Computed values

aluminum arsenate (Cmmm, orthorhombic), T/K = 600 by r2SCAN meta-GGA → phonon thermal conductivity (κph) 21 W m⁻¹ K⁻¹, isotope-pure lattice thermal conductivity (LTC) 21 W m⁻¹ K⁻¹, polycrystalline lattice thermal conductivity (100 nm grain size) 14 W m⁻¹ K⁻¹, phonon thermal diffusivity 5.1 mm²/s, constant-volume volumetric heat capacity ρc_v 4.08 MJ/(m³ K), heat-capacity-weighted anharmonic linewidth (% of frequency) 1.9
weberite-type Gd3NbO7 (C222_1, orthorhombic), T/K = 300 by r2SCAN meta-GGA → κL along a 1.6 W m⁻¹ K⁻¹, κ_lat (b axis) 2.0 W m⁻¹ K⁻¹, lattice thermal conductivity κl in the c direction 3.0 W m⁻¹ K⁻¹
hexagonal tricobalt nitride, T/K = 300 by r2SCAN meta-GGA (remark: metallic, and in good metals electrons carry most of the heat; the lattice part leaves out scattering by electrons, so may be too high) → phonon thermal conductivity (κph) 10 W m⁻¹ K⁻¹, isotope-pure lattice thermal conductivity (LTC) 10 W m⁻¹ K⁻¹, polycrystalline lattice thermal conductivity (100 nm grain size) 7.7 W m⁻¹ K⁻¹, phonon thermal diffusivity 2.8 mm²/s, constant-volume volumetric heat capacity ρc_v 3.59 MJ/(m³ K), heat-capacity-weighted anharmonic linewidth (% of frequency) 0.61
Ba3Al2N4 (Pnna), at 600 K by r2SCAN meta-GGA → κL along a 1.0 W m⁻¹ K⁻¹, κ_lat (b axis) 3.6 W m⁻¹ K⁻¹, lattice thermal conductivity κl in the c direction 1.0 W m⁻¹ K⁻¹
Ga4BiAs3 (Amm2, orthorhombic), T/K = 300 by r2SCAN+rVV10 (remark: metallic, and in good metals electrons carry most of the heat; the lattice part leaves out scattering by electrons, so may be too high) → κL along a 17 W m⁻¹ K⁻¹, κ_lat (b axis) 12 W m⁻¹ K⁻¹, lattice thermal conductivity κl in the c direction 12 W m⁻¹ K⁻¹
Li3AlSiO5 (Pna2_1, orthorhombic), T/K = 300 by r2SCAN meta-GGA → phonon thermal conductivity (κph) 14 W m⁻¹ K⁻¹, isotope-pure lattice thermal conductivity (LTC) 14 W m⁻¹ K⁻¹, polycrystalline lattice thermal conductivity (100 nm grain size) 8.3 W m⁻¹ K⁻¹, phonon thermal diffusivity 5.2 mm²/s, constant-volume volumetric heat capacity ρc_v 2.75 MJ/(m³ K), heat-capacity-weighted anharmonic linewidth (% of frequency) 1.0
Mn2ZrGe4O12 (P4/nbm, tetragonal), T/K = 600 by r2SCAN+U → κL along a 2.3 W m⁻¹ K⁻¹, κ_lat (b axis) 2.3 W m⁻¹ K⁻¹, lattice thermal conductivity κl in the c direction 2.6 W m⁻¹ K⁻¹
Mg2TaN3 (Cmc21), at 300 K by r2SCAN meta-GGA → phonon thermal conductivity (κph) 34 W m⁻¹ K⁻¹, isotope-pure lattice thermal conductivity (LTC) 34 W m⁻¹ K⁻¹, polycrystalline lattice thermal conductivity (100 nm grain size) 14 W m⁻¹ K⁻¹, phonon thermal diffusivity 15 mm²/s, constant-volume volumetric heat capacity ρc_v 2.25 MJ/(m³ K), heat-capacity-weighted anharmonic linewidth (% of frequency) 0.59